Computed values

titanium iron cobalt germanide (TiFeCoGe) (space group F$\bar{4}$3m, no. 216)
functional: RPA@PBEsol
remark: doubtful: it includes the strain energy of another functional's geometry
formation energy: -0.42 eV per atom